Task: estimate the r2SCAN result for Pb3SnS4 (010) [C2/m] (10.4 Å thick layer).
Answer: vacuum work function 4.13 eV